formula	space group	case	method	remark	result
monoclinic rubidium copper platinum selenide (RbCuPtSe5)	P2_1/m	-	hybrid DFT (HSE06)	-	calculated energy gap 1.9 eV
triclinic magnesium beryllium chromium fluoride (Mg3BeCr8F48)	P-1	-	r2SCAN+U+rVV10	the magnetic order is undecided	largest atomic magnetic moment 0.85 Bohr magnetons; saturation magnetic polarisation Js 0.14 T; energy of the lowest non-ferromagnetic order relative to the ferromagnetic state 0.0 meV per magnetic atom
tetragonal C3S	I4/mcm	-	DFT (r2SCAN)	-	calculated min. direct gap 4.74 eV
V2GaN	P63/mmc	-	DFT (r2SCAN)	-	largest atomic magnetic moment 0.81 Bohr magnetons; saturation magnetic polarisation Js 0.00 T; magnitude of the spin polarization at the Fermi level 0.00 %; energy of the lowest non-ferromagnetic order relative to the ferromagnetic state -10 meV per magnetic atom
chalcopyrite BeP2Sn	-	-	an optimally tuned hybrid (PBE-based)	-	tuned short-range Fock exchange fraction α 21.6 %; position variance ⟨r²⟩ − ⟨r⟩² of the tuning Wannier function 7.69 Å²
monoclinic KHC5O4S2	P2_1/c	(001) surface plane	DFT (r2SCAN)	-	valence band maximum below the vacuum level 4.7 eV
hexagonal yttrium nickel boride (Y3Ni13B2)	P6/mmm	-	DFT (r2SCAN)	-	modulus of rigidity (G) 83 GPa; modulus of elasticity in tension 214 GPa
hexagonal aluminium monoselenide	P6_3/mmc	-	r2SCAN+rVV10	-	average volume per atom 25 A^3/atom
L12 Rh3Ta	Pm-3m	(211) surface plane	DFT (PBEsol)	-	surface energy γ 3.1 J/m2
Mg2RhCu3	R-3m	-	r2SCAN+rVV10	-	ρ 6.62 g/cm³; energy above the lowest-energy combination of other phases 20 meV per atom; energy of cohesion 3.84 eV atom⁻¹; density of states at the Fermi level 0.41 per eV per atom
rhombohedral Fe-I boracite (Fe3B7O13I)	-	-	DFT (r2SCAN)	-	largest atomic magnetic moment 3.33 Bohr magnetons; saturation magnetic polarisation Js 0.00 T; energy of the lowest non-ferromagnetic order relative to the ferromagnetic state -23 meV per magnetic atom
tetragonal intermetallic Nb5In	P4/mmm	(001) surface plane	DFT (r2SCAN)	-	surface energy γ 1.7 J/m2